Ni$_{7}$CaSr$_{2}$B$_{2}$ (space group #12), Pt-for-Ni substitution (6-fold site), 1 in 21; r²SCAN; electronic DOS in a window of about ±0.4 eV centered on the Fermi energy: 0.347 states/eV per atom
HgNaF$_{3}$ (space group #161), (11-20)-oriented surface, 11.7 Å film; HSE06; average nearest-neighbour interatomic distance: 2.190 Å; extent of the slab's atomic coordinates along the surface normal: 10.51 Å; shortest interatomic distance d$_{min}$: 2.051 Å
Y2Zn5Si (space group P21/m), Al substituting for Zn (3-fold site), 1 in 20; r²SCAN; a-axis length: 4.235 Å; cell parameter along the b axis: 8.720 Å; unit-cell edge length c: 8.117 Å; doped-site bond distance d$_{avg}$, averaged over the 3 nearest neighbours: 2.511 Å; per-atom volume change ΔV/V$_{0}$: 0.215 %
RbCaCl3 (space group R3c); HSE06; theoretical E$_{gap}$: 6.6 eV
B19 TiPd (space group Pmma), (100) surface, 6.8 Å film; PBEsol; surface energy: 2.0 J/m²
PtB (space group R-3m), Cl substituting for B, 1 in 14; PET-MAD-S 1.6 (machine-learned potential); substitution energy E$_{sub}$: 3.5 eV
AgCa$_{2}$TeO$_{6}$ (space group #1), neutral Te-on-Ca antisite defect (site 1 of 2), 30-atom cell, from the pure elements; PBEsol; formation enthalpy: 4.2 eV
GaInNb$_{4}$C$_{2}$ (space group #187); TM; electronic DOS in a window of about ±0.4 eV centered on the Fermi energy: 0.415 states/eV per atom
Zr$_{5}$S$_{2}$ (space group #15); r2SCAN+SOC; electronic DOS in a window of about ±0.4 eV centered on the Fermi energy: 0.642 states/eV per atom
AlIn$_{2}$Te$_{4}$ (space group #121), (1 0 1)-oriented surface, 5.7 Å film; PBEsol; electronic DOS in a window of about ±0.2 eV centered on the Fermi energy: 0.607 states/eV per atom
Ba2ZnIn (space group Fm-3m), (110) surface, 8.7 Å film; HSE06; theoretical E$_{gap}$: 0.0 eV
PdNi$_{3}$Co$_{4}$ (space group #187); PET-OMat-S (machine-learned potential); incompressibility: 183 GPa
TiTlCs$_{2}$Cl$_{6}$ (space group #148), neutral Tl interstitial, 30-atom cell; r2SCAN50 (remark: doubtful); theoretical largest gap near E$_{F}$: 3.726 eV
CoAgCu5 (space group R3m), (11-20) surface, 5.2 Å film; MACE-MPA-0 (machine-learned potential); surface energy: 1.3 J/m²
Al$_{6}$RhCo$_{2}$Ru$_{3}$ (space group #65); BLYP; electronic DOS in a window of about ±0.4 eV centered on the Fermi energy: 0.619 states/eV per atom; formation energy referenced to the P4/mmm phases of RuCoAl$_{2}$ and RuRhAl$_{2}$: 7.530 meV/atom
Al$_{5}$Cu (space group #164), Mn-for-Cu substitution, 1 in 4; r²SCAN; substitution energy E$_{sub}$: -0.2 eV
V$_{6}$GeSb (space group #200), Si-for-Sb substitution, 1 in 4; r²SCAN; substitution energy E$_{sub}$: -1.1 eV
Al$_{5}$P$_{2}$Sb$_{3}$ (space group #119); HSE12s; conduction-band effective mass: 0.24 mₑ
Sb$_{4}$SeTe$_{5}$ (space group #8), neutral Se-on-Te antisite defect (site 3 of 5), 30-atom cell, from the pure elements; r2SCAN+D4 (remark: doubtful: it includes the strain energy of another functional's geometry); formation enthalpy: -0.3 eV
InZnLaCa, thin film exposing the (110) face, about 8 Å thick, with Ba for the outermost Ca; HSE06 (remark: doubtful); electronic DOS in a window of about ±0.2 eV centered on the Fermi energy: 0.468 states/eV per atom
ZnHg$_{3}$Cd$_{2}$Se$_{6}$ (space group #156); HSE06; theoretical largest gap near E$_{F}$: 0.554 eV; theoretical energy gap between occupied and unoccupied states: 0.554 eV
Sn3Si11C2 (space group P3m1); revTPSS (remark: doubtful: it includes the strain energy of another functional's geometry); formation enthalpy: 0.3 eV/atom
Hf2NbC3 (space group I4/mmm), (001) surface, 20.4 Å film; r²SCAN; average nearest-neighbour interatomic distance: 2.239 Å; extent of the slab's atomic coordinates along the surface normal: 18.22 Å; shortest interatomic distance d$_{min}$: 2.175 Å
FeTaGe (space group #62), (0 1 0)-oriented surface, 5.7 Å film; TM; electronic DOS in a window of about ±0.2 eV centered on the Fermi energy: 0.696 states/eV per atom